Computed values

Crystal	Space group	Case	Functional	Result
monoclinic ZnWO4	-	Ru-for-Zn substitution, on 1 of 4 sublattice sites	DFT (PBEsol)	computed widest gap near the Fermi level 1.860 eV; computed gap between filled and empty levels 0.489 eV
SrAu2SiSe4	I222	(100) face, 16.4 Å thick film	SCAN+rVV10	ionization energy 5.2 eV
Ta3Mo2Fe	P4/mmm	-	r2SCAN meta-GGA	transverse speed of sound in a polycrystal 2.441 km/s; elastic Debye temperature 323.9 K
In4N3As	Cm	Si substituting for In (next to 4 N), 1 in 16	SG4	density of states within about 0.4 eV of the Fermi level 0.138 states/eV per atom
KNaLaTaO5	P4/nmm	Mo-for-Ta substitution, on 1 of 4 sublattice sites	rSCAN	computed widest gap near the Fermi level 2.691 eV; computed gap between filled and empty levels 1.166 eV
CrFeRh14	P4/mmm	neutral Rh vacancy (site 5 of 5), 32-atom cell	DFT (PBEsol)	density of states within about 0.4 eV of the Fermi level 1.285 states/eV per atom; spin polarisation near the Fermi level 6.47 %; net spin moment of the cell 7.022 μB; largest spin moment on one atom 2.798 μB
PdNiCuIn2	P3m1	Ag-for-Pd substitution (next to 4 Cu, 4 In and 3 Ni), 16.7% Ag substitution	DFT (PBEsol)	density of states within about 0.4 eV of the Fermi level 0.479 states/eV per atom
ScRhPt2	P4/mmm	-	r2SCAN meta-GGA	density of states within about 0.4 eV of the Fermi level 0.758 states/eV per atom